Task: estimate the DFT (r2SCAN) result for Mg5HfPt6 in Cmmm.
Answer: ρλ along the worst axis 32.8 ×10⁻¹⁶ Ω m²

Q: What does DFT (r2SCAN) give for rhombohedral La-Ni-Cu compound La₂Ni₁₆Cu in R3m, No. 160?
A: The bulk modulus is 155 GPa.

Task: estimate the r²SCAN+rVV10 shifted to the HSE06 gap result for monoclinic C₅H₅N₃OS in P2₁/c, No. 14.
Answer: zero-frequency electronic refractive index 1.78, optical permittivity ε_opt 3.16, n at 589 nm 1.82, birefringence Δn at long wavelengths 0.411, optical birefringence at 589 nm 0.455 and Abbe number 25

Task: estimate the r²SCAN+rVV10 shifted to the HSE06 gap result for triclinic C₈H₈Cl₂CuNO₂ in P-1, No. 2.
Answer: zero-frequency electronic refractive index 1.86, optical permittivity ε_opt 3.47, n at 589 nm 1.95, birefringence Δn at long wavelengths 0.312, optical birefringence at 589 nm 0.385 and Abbe number 9.6

Q: What does DFT (r2SCAN) give for Zr4AuZnC2 in P-6m2?
A: The lightness (L*) is 66, the CIE a* is 4, the CIELAB yellow-blue coordinate b* is -12 and the C* is 12.

Q: What does r²SCAN+rVV10 give for MgAtBr in C2/m?
A: The calculated smallest direct gap is 3.29 eV, the calculated band-gap energy (incl. SOC) is 2.60 eV and the calculated lowest direct energy gap with spin–orbit effects is 2.60 eV.

Task: estimate the DFT (r2SCAN) result for monoclinic V-W-Ru compound V₅WRu₆ in P2/m, No. 10.
Answer: formation energy from the elements -0.21 eV atom⁻¹

Task: estimate the r²SCAN+rVV10 result for AgTlAt2 in I4/mcm.
Answer: ⟨V_Bader⟩(Ag) 23.9 Å^3, ⟨V_Bader⟩(Tl) 30.7 Å^3 and ⟨V_Bader⟩(At) 42.6 Å^3

Q: What does DFT (r2SCAN) give for tetragonal Ti-Co-Ir compound Ti₂CoIr in P4/mmm, No. 123?
A: The rigidity modulus is 101 GPa, the Young's modulus is 260 GPa, the Poisson's ratio is 0.29, the mass per unit volume is 10.2 g/cc, the bulk modulus is 204 GPa and the elastic anisotropy (universal index) is 0.04.

Task: estimate the DFT (r2SCAN) result for tetragonal Ac₂Be₂SiO₇ in P-42₁m, No. 113.
Answer: V/N 12.6 Å^3/atom

Task: estimate the DFT (r2SCAN) result for monoclinic Y₃Au₂Ge₄ (yttrium gold germanide) in C2/m, No. 12.
Answer: ε_1 at 633 nm 1.3 and imaginary part of the dielectric function at 633 nm 20

Task: estimate the r²SCAN+rVV10 result for monoclinic Be₂ICl₃ in Cm, No. 8.
Answer: d_NN(Be–Cl) 2.02 angstrom and d_NN(Be–I) 2.42 angstrom